First-principles data

crystal; theory; remark; nearest-neighbor Mo distance at the lowest-energy site [angstrom]; elevation above the unadsorbed surface's outermost atom at the energetically lowest site [angstrom]; Bader charge at the preferred adsorption site [e]; adatom spin moment magnitude (Hirshfeld) at the preferred adsorption site [μ_B]
Mo monomer on Mo(211); r²SCAN+rVV10; the slab's magnetism may be an artefact; 2.39; 1.10; -0.19; 0.03